Calculated properties

PbSnSeTe (space group P4/mmm) | PW91 (remark: doubtful: it includes the strain energy of another functional's geometry) | formation energy -0.41 eV/atom